Computed values

We ran r2SCAN molecular dynamics on a lattice Al atom given an initial recoil energy in aluminum nitride [P6<sub>3</sub>mc, #186] (WZ, 4 bonds to N, 192-atom cell, 0 K, knock-on ≈3° off [0001], 3° from head-on with a bonded atom, impact parameter b = 0.1 Å to N 1.9 Å ahead) and found that its peak kinetic energy of any non-PKA atom (35.7 eV recoil) is 23.4 eV, its peak kinetic energy of any non-PKA atom (42.8 eV recoil) is 28.9 eV, its peak kinetic energy of any non-PKA atom (51.4 eV recoil) is 35.6 eV, its peak kinetic energy of any non-PKA atom (61.6 eV recoil) is 43.7 eV, its peak kinetic energy of any non-PKA atom (74 eV recoil) is 53.7 eV and its peak kinetic energy of any non-PKA atom (88.7 eV recoil) is 65.6 eV.

When a lattice O atom given an initial recoil energy in hafnium oxide (monoclinic (baddeleyite), β = 99° with a < b < c, 4-coordinated by Hf, N = 192, T = 0 K, recoil direction d = [-0.2 -0.29 -1], 33° from the direction to a bonded neighbour, 0.9 Å miss distance from the O atom 2.5 Å ahead) is calculated with r2SCAN molecular dynamics, the peak kinetic energy of any non-PKA atom (11.9 eV recoil) is 2.1 eV, the peak kinetic energy of any non-PKA atom (17.2 eV recoil) is 3.4 eV, the peak kinetic energy of any non-PKA atom (20.6 eV recoil) is 4.0 eV, the peak kinetic energy of any non-PKA atom (24.8 eV recoil) is 4.0 eV, the peak kinetic energy of any non-PKA atom (29.7 eV recoil) is 4.5 eV and the peak kinetic energy of any non-PKA atom (35.7 eV recoil) is 7.7 eV.

We ran r2SCAN molecular dynamics on a lattice Sb atom given an initial recoil energy in gallium antimonide [F-43m, #216] (144-atom simulation box at 0 K, 4 bonded Ga neighbours, knock-on along [1 0.08 0.09] at 55° to the direction towards one of them, Ga atom 4.8 Å forward along the recoil axis and 1.6 Å off it) and found that its peak kinetic energy of any non-PKA atom (15.7 eV recoil) is 1.4 eV and its peak kinetic energy of any non-PKA atom (17.2 eV recoil) is 2.3 eV.

We ran r2SCAN molecular dynamics on a lattice Se atom given an initial recoil energy in tungsten diselenide (2H stacking, CN = 3 (W), 150-atom cell, 0 K, cell parameters from r2SCAN+rVV10, launched about 3° from a bond line but away from the bonded atom, 98° off the nearest bond, 133° to c, miss distance 2.3 Å from the Se atom 3.0 Å in front) and found that its peak kinetic energy of any non-PKA atom (6.91 eV recoil) is 2.1 eV, its peak kinetic energy of any non-PKA atom (8.29 eV recoil) is 2.8 eV, its peak kinetic energy of any non-PKA atom (9.95 eV recoil) is 3.1 eV, its peak kinetic energy of any non-PKA atom (10.9 eV recoil) is 0.3 eV and its peak kinetic energy of any non-PKA atom (11.9 eV recoil) is 0.5 eV.

When a recoiling Si atom in SiGe [F-43m] (bonded to 4 Ge, 144-atom cell at 0 K, kicked along [-1 0.15 0.55], 46° from pointing at a bonded neighbour, on a line that passes 1.1 Å from the Ge atom 4.5 Å ahead) is calculated with r2SCAN molecular dynamics, the peak kinetic energy of any non-PKA atom (6.91 eV recoil) is 2.0 eV, the peak kinetic energy of any non-PKA atom (8.29 eV recoil) is 2.4 eV, the peak kinetic energy of any non-PKA atom (9.95 eV recoil) is 2.5 eV, the peak kinetic energy of any non-PKA atom (11.9 eV recoil) is 1.7 eV, the peak kinetic energy of any non-PKA atom (14.3 eV recoil) is 1.8 eV and the peak kinetic energy of any non-PKA atom (17.2 eV recoil) is 2.8 eV.

We ran r2SCAN molecular dynamics on a lattice O atom given an initial recoil energy in IGZO (layered, Ga/Zn-ordered structure, axes b < a < c, bonded to 1 Ga and 3 In, 182-atom cell at 0 K, kicked along [-1 0.76 0.51], 20° from pointing at a bonded neighbour, on a line that passes 0.8 Å from the In atom 2.1 Å ahead) and found that its peak kinetic energy of any non-PKA atom (11.9 eV recoil) is 2.3 eV, its peak kinetic energy of any non-PKA atom (17.2 eV recoil) is 3.5 eV, its peak kinetic energy of any non-PKA atom (20.6 eV recoil) is 4.2 eV, its peak kinetic energy of any non-PKA atom (24.8 eV recoil) is 5.1 eV and its peak kinetic energy of any non-PKA atom (27.1 eV recoil) is 5.6 eV.

We ran r2SCAN molecular dynamics on a recoiling F atom in AlF3 (α-AlF3 structure, bonded to 2 Al, 176-atom cell at 0 K, kicked about 3° off [10-10], 49° from pointing at a bonded neighbour, on a line that passes 0.3 Å from the F atom 5.0 Å ahead) and found that its peak kinetic energy of any non-PKA atom (11.9 eV recoil) is 3.3 eV, its peak kinetic energy of any non-PKA atom (14.3 eV recoil) is 4.3 eV, its peak kinetic energy of any non-PKA atom (17.2 eV recoil) is 5.7 eV, its peak kinetic energy of any non-PKA atom (20.6 eV recoil) is 7.2 eV, its peak kinetic energy of any non-PKA atom (24.8 eV recoil) is 9.3 eV and its peak kinetic energy of any non-PKA atom (27.1 eV recoil) is 10.5 eV.

We ran r2SCAN molecular dynamics on a lattice In atom given an initial recoil energy in indium phosphide [F-43m, #216] (144-atom simulation box at 0 K, 4 bonded P neighbours, knock-on along [-1 -0.72 0.65] at 11° to the direction towards one of them, P atom 2.5 Å forward along the recoil axis and 0.5 Å off it) and found that its peak kinetic energy of any non-PKA atom (17.2 eV recoil) is 8.2 eV.

We ran r2SCAN molecular dynamics on a recoiling Al atom in AlSb [F-43m] (bonded to 4 Sb, 144-atom cell at 0 K, kicked along [-1 0.15 0.55], 46° from pointing at a bonded neighbour, on a line that passes 1.2 Å from the Sb atom 5.0 Å ahead) and found that its peak kinetic energy of any non-PKA atom (18.8 eV recoil) is 3.8 eV and its peak kinetic energy of any non-PKA atom (20.6 eV recoil) is 4.7 eV.